Simulation summary

the silylation Ta((CH₃)₃CN)(N(CH₃)₂)3 + SiHCl₃ → Ta((CH₃)₃CN)(N(CH₃)₂)2(SiCl₃) + HN(CH₃)₂ in the gas phase was studied in PW6B95-D3(BJ)//ωB97X-D3(BJ) (remark: not checked against measurements; one step's saddle wasn't found in DFT), where its relative enthalpy ΔH of the singlet TS in step 1 of 2 at 298 K (separated reactants as zero) equals 54.7 kJ mol⁻¹.

HfF₄ + SiHCl → Hf(SiHClF)F₃ (insertion, gas phase) was studied in PBE0-D3(BJ)//ωB97X-D3(BJ) (remark: the same calculation in ωB97M-V missed its lab check on activation energies), where its relative enthalpy ΔH of the singlet TS in step 2 of 2 at 298 K (separated reactants as zero) equals -89.5 kJ mol⁻¹.

the gas-phase oxidative addition Rh(CH2CHCH2)(CO) + H2S → RhH(CH2CHCH2)(SH)(CO) was studied in r²SCAN-D4//ωB97X-D3(BJ) (remark: the same calculation in ωB97M-V missed its lab check on activation energies; part of the path wasn't followed, so the barrier may be higher), where its enthalpy of the singlet transition state relative to the separated reactants at 298 K equals -111.8 kJ mol⁻¹.

the gas-phase ligand exchange Al(CH3)2Cl + TiCl4 → Al(CH3)Cl2 + Ti(CH3)Cl3 was studied in ωB97M-V//ωB97X-D3(BJ) (remark: not checked against measurements; the saddle lies below the separated products; part of the path wasn't followed, so the barrier may be higher), where its enthalpy of the singlet transition state relative to the separated reactants at 298 K equals -8.3 kJ mol⁻¹.